Computed values

r²SCAN molecular dynamics gives the recoil ejection of HfF from the surface of a-HfO2 carrying 6.7 OH nm⁻², 6.7 nm⁻² of which were then replaced by F (kick along the outward normal to the group HfF as a whole, which has 2 Hf-O and 3 Hf-F bonds to the surface and whose Hf lies 1.90 Å below the highest atom, 1.19 nm² cell at 0 K, one trajectory after a recoil of 16.91 eV) (remark: a learned potential made the glass) a ΔPE at 173.86 fs of 12.09 eV and a ΔPE at 222.71 fs of 12.31 eV.